compound, system, theory, remark, quadrupole coupling C_Q of ¹⁷O [MHz]
amorphous InGaZnO4, "O atom (bonded to 1 In and 2 Zn; 2.91 Å from the defect) at an O vacancy (charge 0; the missing O was bonded to 1 In, 1 Ga and 1 Zn; nearest metals In at 1.6 Å, Ga at 1.7 Å, Zn at 2.2 Å, Zn at 3.0 Å and Ga at 3.6 Å)", HSE06 on r2SCAN geometries, such values missed their lab check; a learned potential made the glass, 5.60